{"formula": "tetragonal ZnSc2SnN4 (zinc scandium tin nitride)", "sg": "#82", "case": "at the lattice parameters of ZnAl2SnN4", "xc": "DFT-LDA", "calculated band gap [eV]": 2.54}
{"formula": "Fe4AlGe3", "sg": "Im-3m", "xc": "HSE", "calculated band gap [eV]": 0.00}